{"compound": "Li2SnF6", "space_group": "P42/mnm", "method": "hybrid DFT (HSE06)", "cell volume per atom [Å^3/atom]": 11}
{"compound": "LuIrCu", "space_group": "Imma", "method": "DFT (r2SCAN)", "cell volume per atom [Å^3/atom]": 16}